DFT results

Calculations on TiTaHfAl5 (space group P4/mmm, tetragonal) with WC yield a density of states within about 0.2 eV of the Fermi level of 0.404 states/eV per atom.

Calculations on Cd3HgSe3Te (space group Cm) with SOGGA11 yield a calculated band gap of 1.01 eV.

With Stillinger-Weber (force field), we obtain for Zn7S2Te5 (space group R3m, rhombohedral) a lowest optical phonon at the zone centre (negative if imaginary) of 29.08 cm⁻¹.

With r2SCAN+rVV10, we obtain for InGaAl3As5 (space group R3m, rhombohedral) a calculated smallest direct gap of 0.958 eV.